α-Bi2SeO5 in Aem2, -3% biaxial strain in the (100) plane / rev-vdW-DF2 / hole mass (harmonic mean over directions): 1.540 m_e / energy relative to the unstrained cell: 11.12 meV/atom / mean in-plane stress, positive in tension: -3.558 GPa
Ge₃N₄ in #220, -1.5% (110) biaxial strain / PBE (remark: doubtful) / hole mass (harmonic mean over directions): 1.512 m_e / energy relative to the unstrained cell: 6.679 meV/atom
perovskite BaZrS₃ in #62, -1.5% (010) biaxial strain / PBEsol / hole mass (harmonic mean over directions): 0.425 m_e / energy relative to the unstrained cell: 4.842 meV/atom / mean in-plane stress, positive in tension: -2.034 GPa
yttrium cadmium selenide (Y₂CdSe₄) in #156, pressurized to 0.5 GPa / PBEsol / hole mass (harmonic mean over directions): 1.497 m_e